wurtzite GaN [P63mc], V_Ga center, charge -1, spin 1, about Cs symmetry, nucleus: Ga with 4 N at 1.86 to 1.98 Å, 3.85 Å from the atom with the most spin, mean of 2 alike
functional: r2SCAN on HSE06 geometries
remark: the isotropic part lacks core polarization; in a test radical the isotropic part was over 25% off the all-electron value
isotropic ⁶⁹Ga hyperfine coupling a: -9.29 MHz
axial ⁶⁹Ga hyperfine coupling b (A∥ = a + 2b): 0.49 MHz

InGaZnO4 [P2/m], Ga_Zn-V_In complex, Ga and Zn ordered in rows, charge -1, spin 1/2, on the In site with 6 O at a mean 2.19 Å, about Cs symmetry, nucleus: Ga with 4 O at 1.81 to 1.90 Å, part of the defect, 5.72 Å from the atom with the most spin
functional: DD-PBE0 on HSE06 geometries
remark: the isotropic part lacks core polarization
isotropic ⁶⁹Ga hyperfine coupling a: -0.05 MHz
axial ⁶⁹Ga hyperfine coupling b (A∥ = a + 2b): 0.09 MHz

monoclinic Ga2O3, Al_Ga-V_Ga complex, charge -1, spin 1, on the Ga site with 4 O at a mean 1.84 Å and the Ga site with 4 O at a mean 1.84 Å, about C2h symmetry, nucleus: Ga with 6 O at 1.92 to 2.11 Å, 3.46 Å from the atom with the most spin, mean of 2 alike
functional: HSE06
remark: the isotropic part lacks core polarization
isotropic ⁶⁹Ga hyperfine coupling a: -1.08 MHz
axial ⁶⁹Ga hyperfine coupling b (A∥ = a + 2b): 0.21 MHz